[HSE] cubic Ga3AlP4 (P-43m), cadmium at the aluminum position, ordered alloy, chemical potentials referenced to the elemental phases (remark: not checked against measurements): formation energy ΔEf with the Fermi level at the center of the bandgap = 1.65 eV, most stable charge state with the Fermi level at midgap = -1 e, charge-state 0 formation energy (EF at the VB maximum) = 2.48 eV, charge-state -1 formation energy (EF at the VB maximum) = 2.79 eV
[HSE06 on r2SCAN geometries] amorphous In-Ga oxide (In:Ga = 1:2), O atom (bonded to 1 In and 2 Ga; 2.89 Å from the defect) at an O vacancy (charge 0; the missing O was bonded to 2 Ga; nearest metals Ga at 1.6 Å, Ga at 1.7 Å, Ga at 2.6 Å, In at 3.3 Å and In at 3.5 Å) (remark: such values missed their lab check; a learned potential made the glass): ¹⁷O quadrupole coupling C_Q (eQV_zz/h) = 5.35 MHz
[PBEsol ΔSCF on HSE06 geometries] amorphous La2O3 film on amorphous HfO2, O atom (bonded to 4 La at 2.25 to 3.14 Å; 6.3 Å from the defect's centre; 4.9 Å into the amorphous La2O3 from the other interface) at an O vacancy (charge +1; spin moment 1 μB; 3.5 Å into the amorphous La2O3 from the interface) in a stack (remark: atoms' shifts narrowly missed their lab check; one small model of the interface): initial-state component of the O 1s binding-energy shift, referenced to the average peak position inside the pristine a-La2O3 = -0.06 eV, screening contribution to the O 1s binding-energy shift with respect to the average inside the a-La2O3 without the defect = -0.05 eV
[HSE06-D3(BJ) on r2SCAN+rVV10 geometries] antiparallel bilayer of Bi2Te3 sliding from AbCaB CbAcB to AbCaB AcBaC stacking, site order: bottom to top, uppercase = anion (remark: not checked against measurements): change in the electrostatic potential step (top vacuum minus bottom vacuum) = -90.5 mV, switchable out-of-plane polarization P_2D (half the absolute change in dipole per area) = 0.401 pC/m
[r2SCAN ΔSCF] gallium zinc oxide (amorphous, 2 Ga per 1 Zn), Ga atom (with a share of the trapped electrons; neighbours O at 1.90, 1.95 and 1.95 Å; nearest metal Ga at 2.50 Å; 1.09 Å from the defect) at an O vacancy with one H 3.0 Å away (charge -1; as H on metal; the missing O was bonded to 2 Ga and 2 Zn; the metals nearest to the vacant site are Ga at 1.1 Å, Ga at 1.7 Å, Zn at 2.5 Å, Ga at 3.2 Å and Zn at 3.4 Å) (remark: not checked against measurements; a learned potential made the glass; metals trap two of the electrons; includes a lasting rearrangement of the glass; without the cell's charged background, about 0.2 eV higher per unit of positive charge): Ga 2p BE shift vs. mean Ga BE of the defect-free film = -0.38 eV
[LAK on r2SCAN geometries] amorphous In-Zn oxide (In:Zn = 5:1), O atom (bonded to 3 In; 2.71 Å from the defect) at an O vacancy with one H 2.1 Å away (charge -1; as H on metal; the missing O was bonded to 3 In; the metals nearest to the vacant site are In at 1.7 Å, In at 1.8 Å, In at 2.2 Å, In at 3.6 Å and In at 3.9 Å) (remark: such values missed their lab check; a learned potential made the glass; the structure isn't a minimum in HSE06; metals trap two of the electrons, and in HSE06 such forms are almost never as stable as charge +1): ¹⁷O quadrupole coupling C_Q (eQV_zz/h) = -3.67 MHz
[r2SCAN+rVV10] wurtzite ZnO co-doped with Li (4.17% of cation sites) and Y (4.17% of cation sites), fully relaxed Zn44Li2Y2O48 supercell, one special quasi-random structure: mean bond distance of Zn to its bonded neighbours = 1.967 Å, mean bond distance of Li to its bonded neighbours = 1.977 Å, mean bond distance of Y to its bonded neighbours = 2.135 Å
[harmonic transition-state theory on r2SCAN+rVV10//rev-vdW-DF2] reaction SiCl4* → SiCl3* + Cl* on Si-terminated IrSi(011) (axes b < a < c) precovered with 2.5 CH2CHCH2 per nm², surface cell area 1.57 nm² (remark: the same calculation in rev-vdW-DF2 missed its lab check on clean surfaces' barriers; the barrier may be too high, as the path starts above the reactants' lowest state; may be too fast, as any rise to the separated fragments isn't counted): log10 of the rate constant of the forward reaction in s⁻¹ at 200 °C = -4.6, log10 of the rate constant of the forward reaction in s⁻¹ at 300 °C = -1.7, log10 of the rate constant of the forward reaction in s⁻¹ at 400 °C = 0.4, log10 γ (reaction probability per gas-phase collision with the surface, no blocking by the layer, 300 °C) = -14.1
[r²SCAN] W solute occupying a host-atom site in the Σ5 (310)/[001] symmetric tilt GB of fcc Cu, one W atom per 0.20 nm² of GB area, tension normal to the GB at 0 K, lateral lattice parameters fixed, 40-site bicrystal, minimum width 3.6 Å, GB spacing 12 Å (remark: not checked against measurements): change in peak tensile stress relative to the pristine grain boundary = 25.3 %
[LAK + Landauer transport] Zn at the Σ5 (001) twist grain boundary in fcc Rh, substituting for Rh, 1.38 solute atoms per nm² (remark: the same calculation in r2SCAN missed its lab check on pure metals' clean boundaries; may not be converged): excess specific resistance relative to the clean boundary = 0.039 fΩ m², specific resistance = 0.414 fΩ m², R̄ = 49.9 %, Landauer–Büttiker conductance per unit area = 1.204 ×10¹⁵ S/m²
[r²SCAN] amorphous InGaZnO_x (In/Ga/Zn molar ratio 2/1/2), O atom (bonded to 2 In, 1 Ga and 1 Zn; 2.49 Å from the defect) at an O vacancy with one H 3.5 Å away (charge -1; as H on metal; the missing O was bonded to 1 In, 1 Ga and 1 Zn; the metals nearest to the vacant site are Zn at 1.7 Å, In at 1.9 Å, In at 2.4 Å, Zn at 3.3 Å and In at 3.4 Å) (remark: such values missed their lab check; a learned potential made the glass; it may ionize in a larger cell; metals trap two of the electrons, and in HSE06 such forms are almost never as stable as charge +1): ¹⁷O quadrupole coupling C_Q (eQV_zz/h) = 4.22 MHz, asymmetry parameter η of the electric field gradient tensor = 0.29
[GGA-PBEsol] H segregated to the coincidence interface between Cu(111) and Mo(110), 1 solute per 1.11 nm², 10:8 surface unit cell match, twist angle 5.3°, Mo strain 0.3% and -1.7% (remark: the same calculation in r2SCAN missed its lab check; an idealized interface, with no sites tried inside the Mo; the conductor would break within itself first): Rice-Wang ΔW_sep per solute, solute retained on the cleaved Mo surface (< 0 embrittling) = -0.71 eV
[DD-PBE0 on HSE06 geometries] o-HfO2 (Pca2_1), lanthanum at the hafnium position, charge +2, spin 3/2, about C1 symmetry, nucleus: O with 3 Hf at 2.08 to 2.30 Å and 1 O at 2.26 Å, 2.79 Å from the atom with the most spin (remark: a lower, rearranged state exists; the ground state is unsure; the defect's images may have set the spin's place; the electron may be partly the host's own): ¹⁷O isotropic hyperfine coupling constant = -16.4 MHz, axial component of the ¹⁷O hyperfine tensor, (A∥ − A_iso)/2 = -25.8 MHz, ¹⁷O NQCC = -7.93 MHz, spin density integrated over the atom's Voronoi cell = 0.484 electrons
[r2SCAN+rVV10] GaMe3 adsorbed on bare diamond(100), with symmetric dimers (2×1), coverage 0.99 per nm², intact (remark: this method missed its lab check; partly dissociated, with a bond stretched by over 18%; at best metastable, as a reacted form is lower in r2SCAN+rVV10): Ead (negative values indicate attraction to the surface) = -3.16 eV
[transition-state theory on RPBE with r2SCAN+rVV10's prefactor] Mo monomer at an A step (square microfacet) on Re(0001) (remark: the same calculation in r2SCAN+rVV10 missed its lab check on barriers): periphery-diffusion hopping rate per path along the foot of the step at 25 °C = 0.71 s⁻¹, periphery-diffusion hopping rate per path along the foot of the step at 100 °C = 250 s⁻¹, periphery-diffusion hopping rate per path along the foot of the step at 250 °C = 190000 s⁻¹, periphery-diffusion hopping rate per path along the foot of the step at 400 °C = 7.7e+06 s⁻¹
[r²SCAN] gallium zinc oxide (amorphous, 5 Ga per 1 Zn), Ga atom (bonded to 5 O; to 4 O without the defect; 2.61 Å from the defect) at interstitial H (charge -1; as a hydroxyl; nearest metals Ga at 2.3 Å, Ga at 2.4 Å, Ga at 2.6 Å, Zn at 2.7 Å and Ga at 3.1 Å) (remark: such values missed their lab check; a learned potential made the glass; metals trap two of the electrons): ⁷¹Ga quadrupolar coupling constant C_Q = -21.7 MHz, asymmetry parameter η of the electric field gradient tensor = 0.58